Simulation summary

At the transition-state theory on HSE06-D3(BJ)//r2SCAN+rVV10 level, the reaction SiMe3(NHSiMe3) → hmds* + H* (by N-H scission, opening one of the surface's Si-O bonds; SiMe3(NHSiMe3) = hexamethyldisilazane) on a-SiO$_{2}$ slab with 4.1 surface OH per nm² (cell footprint 1.45 nm², gas pressure set to 10 Pa) (remark: r2SCAN+rVV10 missed its lab check on sticking probabilities; one patch of a glass that a learned potential made; the adsorbed and transition states count from slightly different forms of the surface; the product can fall back, so it assumes a further step that takes 1 s; the slab has a lower form; with estimated vibrations) shows a common logarithm of the net per-site reaction rate in s⁻¹ at 150 °C, competition from other reactions ignored of -9.5, a common logarithm of the net per-site reaction rate in s⁻¹ at 250 °C, competition from other reactions ignored of -10.7, a common logarithm of the net per-site reaction rate in s⁻¹ at 350 °C, competition from other reactions ignored of -11.6 and a common logarithm of the net per-site reaction rate in s⁻¹ at 450 °C, competition from other reactions ignored of -12.3.